formula, space group, case, theory, remark, result
NiAl, Pm-3m, "S in an interstitial position, lowest-energy site, S coordinated by 4 Ni and 2 Al", r2SCAN meta-GGA, -, "lowest of the three local vibrational mode energies of S (host atoms fixed) 31 meV; S vibrational energy ħω (middle of three modes, frozen host lattice) 50 meV; energy of the highest of the three local vibrational modes of S in a frozen host lattice 59 meV"
IrAl, Pm-3m, "S trapped at a vacancy of Ir, S next to 8 Al and 1 Ir", r2SCAN meta-GGA, "the real crystal is probably full of vacancies, unlike this ideal one", "lowest of the three local vibrational mode energies of S (host atoms fixed) 27 meV; S vibrational energy ħω (middle of three modes, frozen host lattice) 27 meV; energy of the highest of the three local vibrational modes of S in a frozen host lattice 35 meV"
TiAl, P4/mmm, "S migration by the interstitial mechanism, at the highest saddle for diffusion in three dimensions, S next to 3 Al and 3 Ti, host Al displaced off the lattice sites", r2SCAN meta-GGA, "run without spin, though r2SCAN would give the crystal moments", "lower vibrational energy ħω of S perpendicular to the migration path (host atoms fixed) 29 meV; ħω of S (stiffer of two modes perpendicular to the path, fixed host) 67 meV"
NiSi, Pnma, "interstitial S, most stable site, S takes a site of Ni and pushes that atom out, S next to 2 Ni and 4 Si, host Ni displaced off the lattice sites", r2SCAN meta-GGA, -, "lowest of the three local vibrational mode energies of S (host atoms fixed) 25 meV; S vibrational energy ħω (middle of three modes, frozen host lattice) 42 meV; energy of the highest of the three local vibrational modes of S in a frozen host lattice 44 meV"
CuAl2, I4/mcm, "S migration by the interstitial mechanism, at the highest saddle for diffusion along [001], S next to 5 Al and 4 Cu", r2SCAN meta-GGA, -, "lower vibrational energy ħω of S perpendicular to the migration path (host atoms fixed) 34 meV; ħω of S (stiffer of two modes perpendicular to the path, fixed host) 35 meV"
RuAl, Pm-3m, "S at a vacancy trap on the Ru sublattice, 7 Ru and 4 Al neighbouring S, after migration of one Al from its own sublattice to that of Ru", r2SCAN meta-GGA, -, "lowest of the three local vibrational mode energies of S (host atoms fixed) 29 meV; S vibrational energy ħω (middle of three modes, frozen host lattice) 29 meV; energy of the highest of the three local vibrational modes of S in a frozen host lattice 38 meV"